DFT results

When gaseous AsBr is calculated with PBE0-D3(BJ), the As-Br bond length (central atom to ligand) is 2.292 Å, the IAO atomic charge at the As centre is 0.15 e and the q(As) of the central atom from Bader analysis is 0.37 e.

When gaseous AsBr3 is calculated with PBE0-D3(BJ), the As-Br bond length (central atom to ligand) is 2.331 Å, the IAO atomic charge at the As centre is 0.61 e and the q(As) of the central atom from Bader analysis is 1.06 e.

When gaseous AsBr2 is calculated with PBE0-D3(BJ), the As-Br bond length (central atom to ligand) is 2.312 Å, the IAO atomic charge at the As centre is 0.36 e and the q(As) of the central atom from Bader analysis is 0.72 e.